Computed values

| Formula | Symmetry | Functional | Remark | Energy of mixing from PbF3 and PbCl3 in the Fm-3m structure [meV/atom] |
|---|---|---|---|---|
| Pb$_{2}$Cl$_{5}$F | #107 | HISS | doubtful: it includes the strain energy of another functional's geometry | -6.982 |
| PbCl$_{2}$F | #139 | vdW-DF3-opt2 | doubtful: it includes the strain energy of another functional's geometry | -11.60 |